First-principles data

Zr single atom on pristine 1T-phase SnS2 monolayer, free-standing, at the minimum-energy position
functional: r2SCAN+rVV10
remark: the spin state depends on the k-mesh
Hirshfeld atomic spin moment, Zr: 0.00 Bohr magnetons
total spin magnetic moment: 0 Bohr magnetons

Zr single atom on pristine 1T-phase PtSe2 monolayer, free-standing, relaxed adsorption geometry
functional: r2SCAN+rVV10
remark: the spin state depends on the k-mesh
Hirshfeld atomic spin moment, Zr: 0.96 Bohr magnetons
total spin magnetic moment: 2 Bohr magnetons